Crystal; Case; Functional; Remark; Vacancy-mediated migration barrier of substitutional Ni on Rh sites along [-101], as an Ni–vacancy pair [eV]; Vacancy-mediated migration barrier of substitutional Ni on Rh sites along [1-21], as an Ni–vacancy pair [eV]; Migration energy of the Ni interstitial or interstitialcy along [-101] [eV]; Migration energy of the Ni interstitial or interstitialcy along [1-21] [eV]
Ni diffusion along the coincidence interface of Rh(111) with Al-terminated α-Al2O3(0001); matched at 3:1 surface cells, rotated by 30°, Al2O3 strained by -2.2% and -2.2%; RPBE; "the same calculation in r2SCAN missed its lab check; an idealized interface; the cell's two interfaces act on each other across the thin layer"; 1.45; 1.45; 1.24; 1.24